DFT results

At the r²SCAN level, Nb4CoPt3 (Pmm2) shows a computed band gap of 0.0 eV. At the r²SCAN level, Ba₄Cr₃O₁₀ (I4/mmm, tetragonal) (remark: the magnetic order is undecided) shows a max. atomic moment of 1.66 Bohr magnetons and a saturation magnetisation μ_0M_s of 0.00 T. At the r²SCAN level, the (1-10) surface of BaAl2GeS6 (P1) shows a surface energy γ of 0.5 J/m2. According to r²SCAN, Na2CdSiO4 (I-42m) has a mean atomic volume of 14 Å^3/atom.